Crystal; System; Method; Remark; Result
amorphous multicomponent oxide with In, Ga and Zn cations in a mole ratio of 1:3:2; metal atom (of those within 4 Å) whose 1s level changes most at an O vacancy (charge +2); LAK on r²SCAN geometries; "such values missed their lab check; a learned potential made the glass; some sites include a lasting rearrangement of the glass"; "size of the quadrupole coupling C_Q of ⁶⁷Zn (mean over 13 sites where that is Zn) 37.5 MHz; size of the quadrupole coupling C_Q of ⁶⁷Zn (lowest of 13 sites where that is Zn) 8.6 MHz; size of the quadrupole coupling C_Q of ⁶⁷Zn (highest of 13 sites where that is Zn) 57.7 MHz; scatter (1σ) of the size of the quadrupole coupling C_Q of ⁶⁷Zn (over 13 sites where that is Zn) 16.0 MHz; size of the quadrupole coupling C_Q of ⁶⁷Zn (mean over the 4 sites where it's bonded to 3 O) 51.9 MHz; size of the quadrupole coupling C_Q of ⁶⁷Zn (mean over the 7 sites where it's bonded to 4 O) 29.3 MHz"
amorphous multicomponent oxide with In, Ga and Zn cations in a mole ratio of 2:2:1; metal atom (of those within 4 Å) whose 1s level changes most at interstitial H (charge +1); LAK on r²SCAN geometries; "such values missed their lab check; a learned potential made the glass; some sites include a lasting rearrangement of the glass"; "size of the quadrupole coupling C_Q of ⁶⁷Zn (mean over 11 sites where that is Zn) 24.4 MHz; size of the quadrupole coupling C_Q of ⁶⁷Zn (lowest of 11 sites where that is Zn) 12.9 MHz; size of the quadrupole coupling C_Q of ⁶⁷Zn (highest of 11 sites where that is Zn) 35.2 MHz; scatter (1σ) of the size of the quadrupole coupling C_Q of ⁶⁷Zn (over 11 sites where that is Zn) 6.6 MHz"